DFT results

| Compound | System | Method | Remark | Saddle-point energy relative to the isolated reactants [eV] | Reaction barrier from the adsorbed state [eV] |
|---|---|---|---|---|---|
| amorphous SiO2 with 4.1 OH per nm² | reaction O-[C6H15Si]* + Hf(NMe2)4 → O-Hf(NMe2)3* + [C6H15Si]NMe2 (Hf(NMe2)4 = tetrakis(dimethylamido)hafnium) at a full inhibitor layer of butyl(dimethylamino)dimethylsilane (bound by SiMe2(nBu)(NMe2) + H* → SiC6H15* + C2H7N; 2.1 per nm²), 1.45 nm² cell | HSE06-D3(BJ)//r2SCAN+rVV10 | not checked against measurements; from a constrained structure, not a true saddle; one patch of a glass that a learned potential made; the slab has a lower form; the true top may be higher | 1.09 | 1.99 |